{"formula": "triclinic RbFe2V2O8", "sg": "No. 2", "xc": "r²SCAN+U", "heat of formation [eV atom⁻¹]": -2.14}
{"formula": "orthorhombic VFeSi", "sg": "No. 62", "xc": "r²SCAN", "degree of spin polarisation of a current flowing in the best direction [%]": 0.0, "largest altermagnetic splitting between spin-up and spin-down bands [eV]": 0.00, "mean altermagnetic spin-splitting energy ⟨ΔE⟩ [eV]": 0.000, "energy of the lowest non-altermagnetic order relative to the lowest altermagnetic order [meV per magnetic atom]": -3.6}
{"formula": "orthorhombic Al(OH)F2·H2O", "sg": "No. 36", "xc": "r²SCAN+rVV10", "total magnetic moment per atom [Bohr magnetons per atom]": 0.00}
{"formula": "orthorhombic CoAlCrS4", "sg": "No. 74", "xc": "r²SCAN", "maximum local magnetic moment [μ_B]": 2.68, "Js [T]": 0.00, "energy change from FM to the most stable non-FM ordering [meV per magnetic atom]": -53}
{"formula": "β-CrO2H", "sg": "No. 58", "xc": "GGA-PBE", "maximum local magnetic moment [μ_B]": 2.35, "Js [T]": 0.00, "energy change from FM to the most stable non-FM ordering [meV per magnetic atom]": -27}
{"formula": "K2Mn3S4", "sg": "C2/m", "xc": "r²SCAN+rVV10", "computed smallest direct gap [eV]": 1.94}
{"formula": "orthorhombic LaIrPtSi", "sg": "No. 63", "xc": "r²SCAN", "total magnetic moment per atom [Bohr magnetons per atom]": 0.00}
{"formula": "hexagonal Sc2CuSi3", "sg": "No. 191", "xc": "r²SCAN", "total magnetic moment per atom [Bohr magnetons per atom]": 0.00}
{"formula": "Co2F6·3H2O", "sg": "Cm", "xc": "r²SCAN+rVV10", "atomic volume [Å³ per atom]": 8.8}
{"formula": "monoclinic EuTiBO5", "sg": "No. 15", "xc": "GGA-PBEsol", "f → unoccupied band transition energy within Hubbard-I [eV]": 8.1}
{"formula": "monoclinic BePO2N", "sg": "No. 9", "xc": "an optimally tuned hybrid (PBE-based)", "computed band gap indirectness (E_dir − Eg) from the optimally tuned hybrid [eV]": 0.19, "tuned short-range Hartree–Fock exchange fraction [%]": 33.1, "⟨r²⟩ − ⟨r⟩² of the Wannier function used for tuning [Å²]": 4.50}
{"formula": "orthorhombic RbMg2Se2Br", "sg": "No. 44", "xc": "r²SCANh", "atomic volume [Å³ per atom]": 30.5}
{"formula": "orthorhombic LiLa2HO3", "sg": "No. 71", "xc": "r²SCAN", "total magnetic moment per atom [Bohr magnetons per atom]": 0.00}
{"formula": "trigonal Ta5C3Sb", "sg": "No. 164", "case": "nonmagnetic calculation", "xc": "r²SCAN+rVV10", "theoretical density [g/cc]": 13.41, "E_coh per atom [eV atom⁻¹]": 8.12, "N(EF) [per eV per atom]": 0.292}
{"formula": "TiVRe2", "sg": "Fm-3m", "xc": "r²SCAN", "heat of formation [eV atom⁻¹]": -0.45}
{"formula": "cubic YCu4Fe3O12", "sg": "No. 204", "xc": "r²SCAN", "atomic volume [Å³ per atom]": 9.7}